Calculated properties

formula & symmetry & functional & transverse acoustic velocity v_T in polycrystalline form [km/s] & Debye temperature (elastic) [K] \\
\hline
Ga2CoRh3 & P-3m1 & DFT (PBEsol) & 2.721 & 386.3 \\
ordered CaSn0.5Ge0.5Te2 & P2/m & DFT (PBEsol) & 2.231 & 236.8 \\
Ni2CuPt3Nb6 & C2/m & PET-OMat-S (machine-learned potential) & 2.643 & 352.3 \\
Al2GaN2As & P2_1 & DFT (r2SCAN) & 4.260 & 587.9 \\